Relaxed structures from a DFT study of Mg substituting for Cu at the Σ5 (310)[001] symmetric tilt grain boundary in fcc Cu; one Mg atom per 0.20 nm² of boundary, pulled along its normal at 0 K with the lateral lattice held, 40-site bicrystal 3.6 Å across at its narrowest with boundaries 12 Å apart

They can include metastable forms, forms that only their symmetry keeps from distorting, and reference structures, such as a clean host or a free molecule. Many lattices were held, and may come from another functional. Learned potentials proposed many of the starting structures, and made any amorphous part.

A periodic cell (38 Cu and 2 Mg atoms), relaxed in r2SCAN with the lattice held, which leaves a compressive stress of 1.3 GPa along z:
40
Lattice="3.5828 0 0 0 5.6649 0 0 0 23.3143" pbc="T T T"
Cu 0.883 1.017 0.007
Mg 2.675 4.724 0.008
Cu 0.883 3.128 1.206
Cu 2.675 1.443 1.616
Cu 0.883 5.403 2.141
Cu 2.674 3.724 2.768
Cu 0.883 1.978 3.345
Cu 2.675 0.301 3.861
Cu 0.884 4.267 4.423
Cu 2.675 2.552 5.006
Cu 0.884 0.845 5.568
Cu 2.675 4.82 6.103
Cu 0.884 3.113 6.666
Cu 2.675 1.398 7.249
Cu 0.884 5.364 7.811
Cu 2.675 3.688 8.327
Cu 0.884 1.942 8.904
Cu 2.675 0.263 9.531
Cu 0.884 4.223 10.056
Cu 2.675 2.538 10.466
Mg 0.884 0.942 11.665
Cu 2.675 4.649 11.664
Cu 2.674 2.538 12.863
Cu 0.883 4.223 13.274
Cu 2.675 0.264 13.798
Cu 0.883 1.942 14.426
Cu 2.675 3.688 15.003
Cu 0.883 5.365 15.518
Cu 2.675 1.4 16.08
Cu 0.883 3.114 16.663
Cu 2.674 4.821 17.226
Cu 0.883 0.847 17.76
Cu 2.675 2.554 18.323
Cu 0.883 4.269 18.907
Cu 2.675 0.302 19.468
Cu 0.883 1.979 19.984
Cu 2.675 3.725 20.561
Cu 0.883 5.404 21.188
Cu 2.674 1.444 21.712
Cu 0.883 3.129 22.123

A periodic cell (38 Cu and 2 Mg atoms), relaxed in r2SCAN with the lattice held, which leaves a tensile stress of 4.0 GPa along z:
40
Lattice="3.5828 0 0 0 5.6649 0 0 0 24.0137" pbc="T T T"
Cu 0.884 0.976 0.007
Mg 2.675 4.672 0.011
Cu 0.883 3.073 1.245
Cu 2.675 1.387 1.687
Cu 0.883 5.362 2.213
Cu 2.675 3.682 2.861
Cu 0.883 1.951 3.449
Cu 2.674 0.274 3.986
Cu 0.883 4.25 4.561
Cu 2.674 2.541 5.158
Cu 0.883 0.842 5.733
Cu 2.674 4.82 6.289
Cu 0.883 3.121 6.865
Cu 2.674 1.413 7.462
Cu 0.883 5.388 8.037
Cu 2.675 3.711 8.574
Cu 0.883 1.98 9.161
Cu 2.675 0.3 9.809
Cu 0.884 4.274 10.336
Cu 2.675 2.587 10.778
Mg 0.885 0.99 12.014
Cu 2.676 4.686 12.015
Cu 2.676 2.587 13.251
Cu 0.885 4.274 13.694
Cu 2.676 0.3 14.221
Cu 0.884 1.979 14.868
Cu 2.676 3.711 15.454
Cu 0.884 5.388 15.992
Cu 2.676 1.412 16.568
Cu 0.884 3.12 17.165
Cu 2.676 4.819 17.739
Cu 0.884 0.842 18.297
Cu 2.675 2.541 18.872
Cu 0.884 4.249 19.469
Cu 2.675 0.273 20.043
Cu 0.884 1.951 20.581
Cu 2.676 3.683 21.168
Cu 0.884 5.362 21.815
Cu 2.676 1.388 22.342
Cu 0.884 3.076 22.785

A periodic cell (38 Cu and 2 Mg atoms), relaxed in r2SCAN with the lattice held, which leaves a tensile stress of 8.1 GPa along z:
40
Lattice="3.5828 0 0 0 5.6649 0 0 0 24.7131" pbc="T T T"
Cu 0.886 0.962 0.006
Mg 2.677 4.641 0.005
Cu 0.886 3.043 1.287
Cu 2.678 1.351 1.76
Cu 0.886 5.336 2.289
Cu 2.678 3.658 2.955
Cu 0.886 1.936 3.55
Cu 2.678 0.259 4.111
Cu 0.886 4.24 4.697
Cu 2.678 2.539 5.308
Cu 0.887 0.845 5.895
Cu 2.678 4.826 6.473
Cu 0.887 3.134 7.059
Cu 2.679 1.432 7.671
Cu 0.887 5.414 8.257
Cu 2.679 3.737 8.817
Cu 0.887 2.015 9.412
Cu 2.679 0.336 10.08
Cu 0.888 4.322 10.608
Cu 2.679 2.63 11.08
Mg 0.887 1.033 12.36
Cu 2.678 4.711 12.363
Cu 2.678 2.631 13.644
Cu 0.886 4.322 14.116
Cu 2.678 0.337 14.645
Cu 0.887 2.016 15.31
Cu 2.678 3.738 15.906
Cu 0.886 5.414 16.468
Cu 2.678 1.433 17.054
Cu 0.886 3.134 17.664
Cu 2.678 4.827 18.251
Cu 0.886 0.846 18.83
Cu 2.677 2.54 19.416
Cu 0.886 4.241 20.027
Cu 2.677 0.259 20.614
Cu 0.886 1.937 21.174
Cu 2.677 3.659 21.769
Cu 0.885 5.336 22.436
Cu 2.677 1.353 22.965
Cu 0.886 3.043 23.436

A periodic cell (38 Cu and 2 Mg atoms), relaxed in r2SCAN with the lattice held, which leaves a tensile stress of 11.7 GPa along z:
40
Lattice="3.5828 0 0 0 5.6649 0 0 0 25.4126" pbc="T T T"
Cu 0.888 0.976 0.002
Mg 2.68 4.624 0.001
Cu 0.888 3.025 1.347
Cu 2.679 1.33 1.831
Cu 0.888 5.323 2.368
Cu 2.679 3.642 3.056
Cu 0.888 1.925 3.657
Cu 2.679 0.249 4.237
Cu 0.888 4.233 4.837
Cu 2.679 2.535 5.459
Cu 0.888 0.845 6.057
Cu 2.679 4.827 6.656
Cu 0.888 3.137 7.254
Cu 2.679 1.439 7.875
Cu 0.888 5.423 8.475
Cu 2.679 3.747 9.056
Cu 0.888 2.03 9.656
Cu 2.679 0.35 10.344
Cu 0.888 4.342 10.881
Cu 2.679 2.647 11.366
Mg 0.888 1.05 12.71
Cu 2.679 4.698 12.709
Cu 2.679 2.648 14.052
Cu 0.888 4.343 14.538
Cu 2.679 0.35 15.073
Cu 0.888 2.031 15.762
Cu 2.679 3.748 16.362
Cu 0.888 5.424 16.942
Cu 2.679 1.441 17.542
Cu 0.888 3.139 18.164
Cu 2.679 4.829 18.762
Cu 0.888 0.847 19.361
Cu 2.679 2.538 19.959
Cu 0.888 4.235 20.58
Cu 2.679 0.252 21.18
Cu 0.888 1.928 21.76
Cu 2.679 3.644 22.36
Cu 0.888 5.325 23.05
Cu 2.679 1.333 23.586
Cu 0.888 3.028 24.069

A periodic cell (38 Cu and 2 Mg atoms), relaxed in r2SCAN with the lattice held, which leaves a tensile stress of 14.5 GPa along z:
40
Lattice="3.5828 0 0 0 5.6649 0 0 0 26.112" pbc="T T T"
Cu 0.891 1.014 0.001
Mg 2.682 4.613 0.002
Cu 0.886 3.019 1.437
Cu 2.677 1.317 1.912
Cu 0.885 5.317 2.467
Cu 2.676 3.632 3.175
Cu 0.884 1.917 3.778
Cu 2.674 0.243 4.371
Cu 0.883 4.227 4.984
Cu 2.674 2.531 5.616
Cu 0.882 0.842 6.224
Cu 2.674 4.825 6.836
Cu 0.883 3.136 7.444
Cu 2.674 1.441 8.076
Cu 0.883 5.424 8.689
Cu 2.675 3.75 9.282
Cu 0.884 2.036 9.885
Cu 2.676 0.351 10.592
Cu 0.886 4.351 11.148
Cu 2.678 2.65 11.623
Mg 0.891 1.058 13.061
Cu 2.682 4.657 13.057
Cu 2.687 2.653 14.494
Cu 0.896 4.354 14.968
Cu 2.689 0.355 15.523
Cu 0.898 2.04 16.231
Cu 2.69 3.754 16.834
Cu 0.899 5.428 17.427
Cu 2.691 1.445 18.04
Cu 0.9 3.14 18.672
Cu 2.691 4.83 19.28
Cu 0.9 0.845 19.892
Cu 2.691 2.535 20.5
Cu 0.9 4.23 21.132
Cu 2.691 0.246 21.745
Cu 0.899 1.92 22.338
Cu 2.689 3.634 22.941
Cu 0.897 5.319 23.648
Cu 2.687 1.319 24.204
Cu 0.895 3.02 24.678

A periodic cell (38 Cu and 2 Mg atoms), relaxed in r2SCAN with the lattice held, which leaves a tensile stress of 16.0 GPa along z:
40
Lattice="3.5828 0 0 0 5.6649 0 0 0 26.8114" pbc="T T T"
Cu 0.891 1.095 0
Mg 2.683 4.604 0
Cu 0.883 3.019 1.577
Cu 2.674 1.31 2.005
Cu 0.881 5.318 2.607
Cu 2.672 3.627 3.318
Cu 0.879 1.913 3.918
Cu 2.67 0.242 4.518
Cu 0.877 4.226 5.141
Cu 2.669 2.532 5.78
Cu 0.877 0.844 6.391
Cu 2.668 4.83 7.014
Cu 0.877 3.142 7.625
Cu 2.669 1.448 8.265
Cu 0.877 5.431 8.887
Cu 2.669 3.76 9.487
Cu 0.879 2.046 10.088
Cu 2.671 0.353 10.798
Cu 0.881 4.362 11.399
Cu 2.673 2.651 11.827
Mg 0.89 1.066 13.406
Cu 2.682 4.575 13.401
Cu 2.69 2.652 14.981
Cu 0.899 4.363 15.408
Cu 2.692 0.354 16.008
Cu 0.901 2.045 16.721
Cu 2.695 3.76 17.321
Cu 0.904 5.429 17.922
Cu 2.696 1.446 18.544
Cu 0.905 3.139 19.183
Cu 2.697 4.827 19.795
Cu 0.905 0.841 20.419
Cu 2.697 2.529 21.031
Cu 0.905 4.223 21.669
Cu 2.696 0.239 22.292
Cu 0.904 1.909 22.892
Cu 2.694 3.624 23.494
Cu 0.902 5.316 24.205
Cu 2.692 1.308 24.805
Cu 0.9 3.018 25.233

A periodic cell (38 Cu and 2 Mg atoms), relaxed in r2SCAN with the lattice held, which leaves a tensile stress of 16.6 GPa along z:
40
Lattice="3.5828 0 0 0 5.6649 0 0 0 27.5109" pbc="T T T"
Mg 2.68 4.596 0.007
Cu 0.888 3.011 1.746
Cu 2.679 1.291 2.118
Cu 0.888 5.304 2.796
Cu 2.68 3.605 3.486
Cu 0.889 1.895 4.078
Cu 2.681 0.228 4.683
Cu 0.89 4.209 5.314
Cu 2.682 2.517 5.954
Cu 0.89 0.832 6.568
Cu 2.683 4.82 7.194
Cu 0.892 3.134 7.81
Cu 2.684 1.442 8.448
Cu 0.894 5.423 9.079
Cu 2.685 3.757 9.684
Cu 0.894 2.047 10.276
Cu 2.686 0.348 10.969
Cu 0.896 4.361 11.642
Cu 2.687 2.64 12.017
Mg 0.897 1.068 13.768
Cu 2.688 4.449 13.752
Cu 2.689 2.654 15.498
Cu 0.897 4.374 15.87
Cu 2.688 0.361 16.545
Cu 0.896 2.059 17.237
Cu 2.687 3.77 17.83
Cu 0.895 5.437 18.435
Cu 2.687 1.455 19.065
Cu 0.894 3.147 19.705
Cu 2.685 4.833 20.32
Cu 0.892 0.845 20.947
Cu 2.683 2.531 21.561
Cu 0.891 4.223 22.201
Cu 2.681 0.241 22.832
Cu 0.89 1.908 23.436
Cu 2.68 3.619 24.028
Cu 0.888 5.318 24.722
Cu 2.679 1.305 25.395
Cu 0.888 3.025 25.767
Cu 0.886 1.22 27.506

A periodic cell (38 Cu and 2 Mg atoms), relaxed in r2SCAN with the lattice held, which leaves a tensile stress of 16.6 GPa along z:
40
Lattice="3.5828 0 0 0 5.6649 0 0 0 27.6857" pbc="T T T"
Cu 0.889 1.263 0.003
Mg 2.684 4.595 0.014
Cu 0.878 3.025 1.788
Cu 2.669 1.304 2.156
Cu 0.876 5.316 2.847
Cu 2.667 3.617 3.528
Cu 0.875 1.908 4.12
Cu 2.666 0.242 4.725
Cu 0.874 4.222 5.357
Cu 2.666 2.531 5.996
Cu 0.874 0.845 6.611
Cu 2.666 4.833 7.238
Cu 0.875 3.147 7.852
Cu 2.666 1.456 8.492
Cu 0.875 5.436 9.123
Cu 2.668 3.769 9.73
Cu 0.877 2.061 10.32
Cu 2.669 0.361 10.999
Cu 0.88 4.372 11.692
Cu 2.672 2.649 12.063
Cu 2.692 4.416 13.844
Mg 0.898 1.078 13.862
Cu 2.704 2.651 15.626
Cu 0.914 4.372 15.994
Cu 2.707 0.359 16.683
Cu 0.914 2.058 17.365
Cu 2.707 3.766 17.958
Cu 0.916 5.433 18.563
Cu 2.708 1.453 19.193
Cu 0.917 3.143 19.833
Cu 2.709 4.829 20.447
Cu 0.918 0.841 21.075
Cu 2.708 2.527 21.689
Cu 0.916 4.217 22.327
Cu 2.707 0.237 22.959
Cu 0.915 1.904 23.566
Cu 2.705 3.612 24.158
Cu 0.913 5.312 24.835
Cu 2.704 1.3 25.53
Cu 0.911 3.024 25.9

A periodic cell (38 Cu and 2 Mg atoms), relaxed in PBEsol with the lattice held, which leaves a compressive stress of 1.5 GPa along z:
40
Lattice="3.5692 0 0 0 5.6434 0 0 0 23.2259" pbc="T T T"
Cu 0.884 1.008 -0.001
Mg 2.668 4.697 -0.001
Cu 0.884 3.113 1.194
Cu 2.669 1.437 1.6
Cu 0.884 5.381 2.127
Cu 2.669 3.707 2.752
Cu 0.884 1.968 3.325
Cu 2.669 0.298 3.838
Cu 0.884 4.248 4.399
Cu 2.669 2.54 4.979
Cu 0.884 0.839 5.539
Cu 2.669 4.798 6.072
Cu 0.884 3.097 6.632
Cu 2.669 1.388 7.212
Cu 0.884 5.339 7.773
Cu 2.669 3.668 8.286
Cu 0.884 1.929 8.859
Cu 2.669 0.256 9.483
Cu 0.884 4.2 10.011
Cu 2.669 2.523 10.418
Mg 0.884 0.94 11.614
Cu 2.669 4.629 11.611
Cu 2.669 2.524 12.807
Cu 0.885 4.2 13.213
Cu 2.669 0.256 13.74
Cu 0.885 1.93 14.365
Cu 2.669 3.669 14.939
Cu 0.884 5.339 15.451
Cu 2.669 1.388 16.011
Cu 0.884 3.097 16.592
Cu 2.669 4.799 17.153
Cu 0.884 0.839 17.685
Cu 2.669 2.54 18.245
Cu 0.884 4.249 18.825
Cu 2.669 0.298 19.387
Cu 0.884 1.968 19.899
Cu 2.669 3.708 20.472
Cu 0.884 5.381 21.097
Cu 2.669 1.438 21.624
Cu 0.884 3.113 22.03

A periodic cell (38 Cu and 2 Mg atoms), relaxed in PBEsol with the lattice held, which leaves a tensile stress of 4.0 GPa along z:
40
Lattice="3.5692 0 0 0 5.6434 0 0 0 23.9227" pbc="T T T"
Cu 0.876 0.972 -0.001
Mg 2.661 4.65 0.003
Cu 0.876 3.065 1.233
Cu 2.661 1.386 1.671
Cu 0.876 5.344 2.201
Cu 2.661 3.671 2.845
Cu 0.876 1.945 3.428
Cu 2.661 0.274 3.963
Cu 0.876 4.233 4.537
Cu 2.661 2.531 5.131
Cu 0.876 0.838 5.703
Cu 2.661 4.8 6.258
Cu 0.876 3.107 6.831
Cu 2.66 1.405 7.425
Cu 0.876 5.364 7.999
Cu 2.66 3.693 8.534
Cu 0.876 1.968 9.118
Cu 2.661 0.295 9.761
Cu 0.876 4.253 10.29
Cu 2.661 2.574 10.729
Mg 0.876 0.99 11.964
Cu 2.661 4.668 11.961
Cu 2.661 2.575 13.194
Cu 0.876 4.254 13.633
Cu 2.661 0.296 14.162
Cu 0.876 1.969 14.806
Cu 2.661 3.695 15.389
Cu 0.876 5.366 15.925
Cu 2.66 1.407 16.498
Cu 0.876 3.109 17.092
Cu 2.661 4.802 17.665
Cu 0.876 0.84 18.22
Cu 2.66 2.533 18.793
Cu 0.876 4.235 19.386
Cu 2.661 0.276 19.96
Cu 0.876 1.947 20.496
Cu 2.661 3.672 21.079
Cu 0.876 5.345 21.722
Cu 2.661 1.387 22.251
Cu 0.876 3.067 22.69

A periodic cell (38 Cu and 2 Mg atoms), relaxed in PBEsol with the lattice held, which leaves a tensile stress of 8.3 GPa along z:
40
Lattice="3.5692 0 0 0 5.6434 0 0 0 24.6194" pbc="T T T"
Cu 0.875 0.953 0.002
Mg 2.66 4.613 0
Cu 0.875 3.029 1.28
Cu 2.66 1.345 1.747
Cu 0.875 5.314 2.279
Cu 2.659 3.64 2.943
Cu 0.875 1.924 3.533
Cu 2.659 0.253 4.091
Cu 0.874 4.218 4.677
Cu 2.659 2.522 5.284
Cu 0.875 0.834 5.868
Cu 2.659 4.798 6.446
Cu 0.874 3.111 7.03
Cu 2.659 1.414 7.636
Cu 0.874 5.379 8.223
Cu 2.659 3.709 8.78
Cu 0.874 1.993 9.371
Cu 2.659 0.318 10.035
Cu 0.875 4.287 10.568
Cu 2.659 2.605 11.032
Mg 0.875 1.02 12.309
Cu 2.659 4.68 12.312
Cu 2.66 2.605 13.59
Cu 0.875 4.288 14.055
Cu 2.66 0.32 14.588
Cu 0.876 1.994 15.252
Cu 2.66 3.709 15.843
Cu 0.876 5.381 16.4
Cu 2.66 1.416 16.986
Cu 0.875 3.112 17.594
Cu 2.66 4.8 18.178
Cu 0.876 0.834 18.754
Cu 2.661 2.523 19.339
Cu 0.876 4.218 19.946
Cu 2.66 0.253 20.532
Cu 0.876 1.924 21.089
Cu 2.66 3.64 21.68
Cu 0.876 5.313 22.344
Cu 2.66 1.345 22.877
Cu 0.875 3.028 23.342

A periodic cell (38 Cu and 2 Mg atoms), relaxed in PBEsol with the lattice held, which leaves a tensile stress of 12.0 GPa along z:
40
Lattice="3.5692 0 0 0 5.6434 0 0 0 25.3162" pbc="T T T"
Cu 0.873 0.962 -0.001
Mg 2.658 4.591 -0.001
Cu 0.873 3.008 1.34
Cu 2.658 1.32 1.82
Cu 0.874 5.296 2.361
Cu 2.658 3.621 3.045
Cu 0.873 1.91 3.64
Cu 2.658 0.24 4.218
Cu 0.874 4.207 4.817
Cu 2.658 2.515 5.435
Cu 0.874 0.83 6.03
Cu 2.658 4.796 6.626
Cu 0.874 3.112 7.222
Cu 2.658 1.42 7.839
Cu 0.874 5.387 8.439
Cu 2.659 3.716 9.015
Cu 0.874 2.006 9.611
Cu 2.659 0.33 10.295
Cu 0.874 4.307 10.836
Cu 2.659 2.618 11.316
Mg 0.874 1.034 12.656
Cu 2.659 4.663 12.657
Cu 2.659 2.617 13.998
Cu 0.875 4.306 14.477
Cu 2.659 0.329 15.019
Cu 0.875 2.005 15.702
Cu 2.66 3.715 16.298
Cu 0.875 5.385 16.875
Cu 2.66 1.419 17.474
Cu 0.875 3.111 18.092
Cu 2.659 4.795 18.687
Cu 0.875 0.829 19.284
Cu 2.659 2.514 19.879
Cu 0.874 4.206 20.497
Cu 2.659 0.239 21.097
Cu 0.874 1.909 21.673
Cu 2.659 3.62 22.27
Cu 0.874 5.295 22.953
Cu 2.658 1.319 23.494
Cu 0.873 3.007 23.974

A periodic cell (38 Cu and 2 Mg atoms), relaxed in PBEsol with the lattice held, which leaves a tensile stress of 14.8 GPa along z:
40
Lattice="3.5692 0 0 0 5.6434 0 0 0 26.013" pbc="T T T"
Mg 2.662 4.584 -0.002
Cu 0.877 3.004 1.427
Cu 2.661 1.309 1.897
Cu 0.877 5.294 2.46
Cu 2.661 3.614 3.159
Cu 0.877 1.905 3.757
Cu 2.661 0.237 4.35
Cu 0.877 4.203 4.961
Cu 2.661 2.514 5.589
Cu 0.877 0.83 6.194
Cu 2.661 4.798 6.803
Cu 0.877 3.114 7.409
Cu 2.661 1.424 8.037
Cu 0.876 5.39 8.649
Cu 2.661 3.722 9.24
Cu 0.876 2.013 9.838
Cu 2.661 0.333 10.538
Cu 0.876 4.317 11.101
Cu 2.661 2.622 11.57
Mg 0.877 1.044 13.004
Cu 2.661 4.621 13.002
Cu 2.662 2.623 14.436
Cu 0.877 4.318 14.906
Cu 2.662 0.334 15.468
Cu 0.877 2.014 16.168
Cu 2.662 3.722 16.766
Cu 0.877 5.391 17.357
Cu 2.662 1.424 17.969
Cu 0.877 3.114 18.597
Cu 2.662 4.798 19.202
Cu 0.877 0.83 19.812
Cu 2.662 2.514 20.417
Cu 0.877 4.204 21.044
Cu 2.662 0.237 21.658
Cu 0.877 1.906 22.248
Cu 2.662 3.614 22.846
Cu 0.877 5.294 23.547
Cu 2.662 1.311 24.107
Cu 0.877 3.006 24.579
Cu 0.877 1.005 26.008

A periodic cell (38 Cu and 2 Mg atoms), relaxed in PBEsol with the lattice held, which leaves a tensile stress of 16.4 GPa along z:
40
Lattice="3.5692 0 0 0 5.6434 0 0 0 26.7098" pbc="T T T"
Cu 0.877 3.003 1.565
Cu 2.662 1.299 1.988
Cu 0.877 5.292 2.595
Cu 2.662 3.606 3.3
Cu 0.877 1.898 3.897
Cu 2.662 0.232 4.494
Cu 0.877 4.198 5.118
Cu 2.661 2.51 5.75
Cu 0.877 0.827 6.361
Cu 2.661 4.796 6.981
Cu 0.877 3.113 7.591
Cu 2.661 1.425 8.225
Cu 0.877 5.391 8.847
Cu 2.661 3.726 9.446
Cu 0.877 2.017 10.042
Cu 2.662 0.33 10.746
Cu 0.877 4.324 11.357
Cu 2.662 2.619 11.777
Mg 0.877 1.05 13.349
Cu 2.661 4.536 13.347
Cu 2.663 2.619 14.918
Cu 0.878 4.323 15.34
Cu 2.663 0.33 15.948
Cu 0.878 2.016 16.653
Cu 2.662 3.724 17.249
Cu 0.878 5.39 17.847
Cu 2.663 1.424 18.47
Cu 0.878 3.112 19.103
Cu 2.663 4.795 19.713
Cu 0.878 0.826 20.333
Cu 2.662 2.509 20.944
Cu 0.878 4.197 21.577
Cu 2.663 0.231 22.199
Cu 0.878 1.897 22.798
Cu 2.663 3.605 23.394
Cu 0.878 5.292 24.099
Cu 2.662 1.299 24.707
Cu 0.877 3.004 25.129
Cu 0.877 1.087 26.701
Mg 2.662 4.572 26.703

A periodic cell (38 Cu and 2 Mg atoms), relaxed in PBEsol with the lattice held, which leaves a tensile stress of 16.9 GPa along z:
40
Lattice="3.5692 0 0 0 5.6434 0 0 0 27.4065" pbc="T T T"
Mg 2.661 4.562 0.01
Cu 0.876 3.006 1.735
Cu 2.661 1.29 2.099
Cu 0.875 5.29 2.781
Cu 2.66 3.597 3.466
Cu 0.875 1.891 4.055
Cu 2.661 0.229 4.659
Cu 0.875 4.192 5.287
Cu 2.66 2.506 5.92
Cu 0.875 0.825 6.533
Cu 2.659 4.794 7.157
Cu 0.875 3.114 7.77
Cu 2.659 1.427 8.402
Cu 0.874 5.39 9.031
Cu 2.659 3.728 9.636
Cu 0.875 2.023 10.224
Cu 2.659 0.33 10.905
Cu 0.875 4.329 11.589
Cu 2.66 2.612 11.958
Mg 0.875 1.056 13.7
Cu 2.659 4.407 13.695
Cu 2.659 2.615 15.434
Cu 0.875 4.331 15.803
Cu 2.658 0.332 16.486
Cu 0.874 2.025 17.168
Cu 2.659 3.729 17.756
Cu 0.874 5.392 18.359
Cu 2.659 1.428 18.989
Cu 0.874 3.115 19.622
Cu 2.659 4.796 20.234
Cu 0.874 0.826 20.86
Cu 2.659 2.507 21.471
Cu 0.875 4.193 22.104
Cu 2.659 0.229 22.732
Cu 0.875 1.892 23.339
Cu 2.66 3.596 23.926
Cu 0.875 5.289 24.604
Cu 2.66 1.29 25.292
Cu 0.875 3.007 25.661
Cu 0.877 1.215 27.403

A periodic cell (38 Cu and 2 Mg atoms), relaxed in PBEsol with the lattice held, which leaves a tensile stress of 16.9 GPa along z:
40
Lattice="3.5692 0 0 0 5.6434 0 0 0 27.7549" pbc="T T T"
Cu 0.873 3.013 1.808
Cu 2.658 1.291 2.165
Cu 0.873 5.29 2.884
Cu 2.657 3.594 3.544
Cu 0.872 1.894 4.129
Cu 2.657 0.231 4.738
Cu 0.872 4.194 5.368
Cu 2.657 2.508 5.999
Cu 0.872 0.829 6.611
Cu 2.656 4.798 7.237
Cu 0.871 3.118 7.848
Cu 2.657 1.434 8.481
Cu 0.872 5.397 9.11
Cu 2.656 3.735 9.719
Cu 0.872 2.033 10.303
Cu 2.657 0.337 10.965
Cu 0.872 4.336 11.685
Cu 2.657 2.615 12.039
Mg 0.875 1.08 13.855
Cu 2.659 4.327 13.867
Cu 2.66 2.616 15.698
Cu 0.875 4.338 16.054
Cu 2.66 0.341 16.778
Cu 0.876 2.037 17.435
Cu 2.661 3.736 18.019
Cu 0.877 5.399 18.629
Cu 2.662 1.437 19.259
Cu 0.877 3.123 19.89
Cu 2.662 4.802 20.502
Cu 0.877 0.833 21.128
Cu 2.662 2.513 21.74
Cu 0.877 4.199 22.372
Cu 2.661 0.236 23.001
Cu 0.876 1.899 23.61
Cu 2.661 3.599 24.194
Cu 0.876 5.295 24.857
Cu 2.661 1.296 25.575
Cu 0.877 3.018 25.93
Cu 0.875 1.292 27.744
Mg 2.66 4.552 27.744

A periodic cell (38 Cu and 2 Mg atoms), relaxed in PBEsol with the lattice held, which leaves a tensile stress of 16.9 GPa along z:
40
Lattice="3.5692 0 0 0 5.6434 0 0 0 27.5807" pbc="T T T"
Mg 2.664 4.558 0.01
Cu 0.88 3.008 1.781
Cu 2.665 1.29 2.141
Cu 0.88 5.29 2.842
Cu 2.664 3.595 3.515
Cu 0.88 1.892 4.103
Cu 2.664 0.229 4.709
Cu 0.879 4.193 5.339
Cu 2.665 2.508 5.969
Cu 0.88 0.828 6.583
Cu 2.664 4.798 7.207
Cu 0.879 3.118 7.821
Cu 2.664 1.433 8.451
Cu 0.88 5.397 9.08
Cu 2.665 3.734 9.688
Cu 0.88 2.031 10.275
Cu 2.664 0.337 10.949
Cu 0.88 4.335 11.648
Cu 2.664 2.617 12.01
Mg 0.882 1.073 13.784
Cu 2.667 4.384 13.781
Cu 2.668 2.624 15.558
Cu 0.883 4.343 15.917
Cu 2.668 0.343 16.618
Cu 0.884 2.036 17.292
Cu 2.669 3.74 17.877
Cu 0.884 5.402 18.485
Cu 2.669 1.44 19.115
Cu 0.884 3.126 19.747
Cu 2.669 4.807 20.358
Cu 0.884 0.837 20.985
Cu 2.668 2.518 21.598
Cu 0.883 4.204 22.23
Cu 2.668 0.241 22.86
Cu 0.883 1.903 23.465
Cu 2.668 3.606 24.05
Cu 0.883 5.3 24.723
Cu 2.667 1.3 25.425
Cu 0.883 3.02 25.786
Cu 0.879 1.263 27.567

A periodic cell (38 Cu and 2 Mg atoms), relaxed in RPBE with the lattice held, which leaves a compressive stress of 0.9 GPa along z:
40
Lattice="3.6801 0 0 0 5.8187 0 0 0 23.9472" pbc="T T T"
Cu 0.908 1.034 0.002
Mg 2.747 4.843 0.004
Cu 0.908 3.207 1.231
Cu 2.748 1.475 1.653
Cu 0.907 5.543 2.192
Cu 2.747 3.819 2.837
Cu 0.908 2.025 3.429
Cu 2.748 0.303 3.961
Cu 0.907 4.378 4.537
Cu 2.748 2.617 5.136
Cu 0.907 0.865 5.714
Cu 2.748 4.946 6.264
Cu 0.908 3.193 6.842
Cu 2.747 1.433 7.441
Cu 0.908 5.507 8.017
Cu 2.748 3.785 8.549
Cu 0.907 1.991 9.141
Cu 2.748 0.267 9.787
Cu 0.907 4.335 10.324
Cu 2.748 2.602 10.747
Mg 0.907 0.965 11.975
Cu 2.748 4.775 11.976
Cu 2.748 2.6 13.205
Cu 0.908 4.332 13.627
Cu 2.748 0.265 14.166
Cu 0.908 1.988 14.811
Cu 2.748 3.783 15.403
Cu 0.908 5.505 15.935
Cu 2.748 1.431 16.512
Cu 0.908 3.192 17.11
Cu 2.748 4.944 17.687
Cu 0.908 0.863 18.238
Cu 2.748 2.615 18.816
Cu 0.908 4.376 19.414
Cu 2.748 0.302 19.991
Cu 0.908 2.024 20.522
Cu 2.748 3.818 21.114
Cu 0.908 5.543 21.76
Cu 2.748 1.475 22.298
Cu 0.908 3.208 22.72

A periodic cell (38 Cu and 2 Mg atoms), relaxed in RPBE with the lattice held, which leaves a tensile stress of 3.3 GPa along z:
40
Lattice="3.6801 0 0 0 5.8187 0 0 0 24.6656" pbc="T T T"
Cu 0.905 1 0.002
Mg 2.745 4.8 0.003
Cu 0.905 3.162 1.27
Cu 2.745 1.425 1.725
Cu 0.905 5.507 2.265
Cu 2.745 3.782 2.932
Cu 0.905 2.003 3.534
Cu 2.745 0.28 4.088
Cu 0.905 4.362 4.68
Cu 2.745 2.608 5.292
Cu 0.905 0.863 5.882
Cu 2.745 4.947 6.456
Cu 0.905 3.202 7.047
Cu 2.745 1.448 7.659
Cu 0.905 5.531 8.249
Cu 2.745 3.807 8.804
Cu 0.905 2.027 9.407
Cu 2.745 0.303 10.072
Cu 0.905 4.385 10.612
Cu 2.745 2.649 11.068
Mg 0.905 1.015 12.337
Cu 2.745 4.813 12.335
Cu 2.746 2.651 13.603
Cu 0.906 4.386 14.058
Cu 2.746 0.305 14.597
Cu 0.906 2.029 15.264
Cu 2.746 3.809 15.867
Cu 0.906 5.532 16.422
Cu 2.746 1.45 17.012
Cu 0.906 3.203 17.624
Cu 2.746 4.949 18.215
Cu 0.906 0.865 18.789
Cu 2.746 2.609 19.379
Cu 0.906 4.364 19.991
Cu 2.746 0.281 20.582
Cu 0.906 2.005 21.137
Cu 2.746 3.785 21.738
Cu 0.906 5.509 22.405
Cu 2.746 1.427 22.945
Cu 0.906 3.164 23.401
